## IrTi5 (Cmmm, #65)
DFT (PBEsol) results
elastic Debye temperature: 354.7 K

## CaB2SiS6 (P1, #1)
DFT (PBEsol) results
elastic Debye temperature: 404.8 K

## In2AgSr (R3m, #160)
DFT (PBEsol) results
elastic Debye temperature: 191.8 K

## MgVN2 (R-3m)
DFT (PBEsol) results
elastic Debye temperature: 946.8 K

## In4N2AsSb (Pmm2, #25)
PET-OMAD-S (machine-learned potential) results
elastic Debye temperature: 221.6 K

## PbTa2O6 (lead metatantalate) (C2/m, #12)
HSEsol results
elastic Debye temperature: 335.9 K

## In2BaSe4 (I422, #97)
DFT (PBEsol) results
elastic Debye temperature: 184.8 K

## BeZnSn2As4 (I-4)
DFT (PBEsol) results
elastic Debye temperature: 303.4 K

## ScAgS2 (P-421m)
r2SCAN meta-GGA results
elastic Debye temperature: 343.1 K

## Zn2SiO4 (I-42m)
DFT (PBEsol) results
elastic Debye temperature: 417.3 K
experimental value: Zn2SiO4 (willemite, R-3): Debye temperature = 815 K (298 K, calorimetric, effective value from heat capacity at room temperature)

## Sc2MgO4 (Imma, #74)
HSE06 hybrid DFT results
elastic Debye temperature: 641.3 K

## NaCl-type cesium iodide
PET-OMAD-S (machine-learned potential) results
elastic Debye temperature: 86.06 K
experimental value: CsI (CsCl type, Pm-3m): Debye temperature = 120 K (calorimetric)

## NiCuAg2Hf8 (I4/mmm, #139)
SevenNet-l3i5 (machine-learned potential) results
elastic Debye temperature: 187.1 K

## GaCdCrF6 (P312, #149)
LDA+U results
remark: doubtful: it relaxed to a cell whose proportions differ from the given one's by over 8%
elastic Debye temperature: 219.9 K

## AuAgCa2O4 (C2/m, #12)
r2SCAN meta-GGA results
elastic Debye temperature: 351.0 K

## ordered Sn0.25Si0.75 (P2/m, #10)
DFT (PBEsol) results
elastic Debye temperature: 399.4 K